r2SCAN+rVV10 run on freestanding (111)-oriented Hf0.5Zr0.5O2 thin film 5 cation layers thick, cut from the ferroelectric orthorhombic Pca2_1 phase, c-axis polarization, plane-by-plane Hf/Zr alternation, 1×2 surface supercell, 1 extra O²⁻ on the positive surface and as many missing from the negative surface per 91 Å² (remark: not checked against measurements) finished: average bond length d_avg in cation layer 1 counted from the face on the positive side of the polarization = 2.104 angstrom, average bond length d_avg in cation layer 2 counted from the face on the positive side of the polarization = 2.137 angstrom, average bond length d_avg in cation layer 3 counted from the face on the positive side of the polarization = 2.138 angstrom, average bond length d_avg in cation layer 4 counted from the face on the positive side of the polarization = 2.138 angstrom, average bond length d_avg in cation layer 5 counted from the face on the positive side of the polarization = 2.112 angstrom
DD-PBE0 on HSE06 geometries run on zinc-blende Si0.5Ge0.5 in F-43m, native Ge interstitial, an ordered alloy, charge +1, spin 1/2, about Cs symmetry, nucleus: Ge with 4 Si at 2.40 to 2.43 Å, 3.18 Å from the atom with the most spin, mean of 2 alike (remark: this charge is never the stable one) finished: N↑ − N↓ in the atom's Voronoi cell = 0.018 electrons
HSE06 ΔSCF on r2SCAN+rVV10 geometries run on a-Si3N4 with 4.3 NH2 sites and 4.3 NH sites per nm² of surface, C atom (in C2F3O2; bonded to 3 F and C) of reacted CF3COOH (split into C2F3O2 (on Si) and H (on N)), coverage 0.86 × 10¹⁴ cm⁻² (remark: not checked against measurements; one small patch, and a learned potential made the glass; the surface is metastable, as it has a lower form; other products may be lower; less sure, as electrons probably drifted into a level that the hole pulls down) finished: ΔEB(C 1s) relative to C coordinated by 3 F and one C in CF3COOH gas = -1.91 eV
r2SCAN ΔSCF on r2SCAN+rVV10 geometries run on bare Ru(0001), surface Ru atom (bonded to 9 Ru, and to 2 C and Ru of the adsorbate; 0.2 Å above the adsorbate-free surface's top heavy atom; one of 2 alike) beside intact adsorbed tricarbonyl(1,3-cyclohexadiene)ruthenium, coverage 0.99 per nm² (remark: its lab check passed, but had no case like this; at best metastable, as a reacted form is lower) finished: Ru 3d5/2 core-electron binding energy (CEBE) from EF on a scale anchored to one measured line = 279.68 eV, Ru 3d5/2 binding energy shift relative to the substrate peak = -0.32 eV, initial-state part of BE(Ru 3d5/2) − BE(substrate Ru 3d5/2) = -0.28 eV, Ru 3d5/2 XPS shift due to final-state effects, measured from the substrate's own peak = -0.04 eV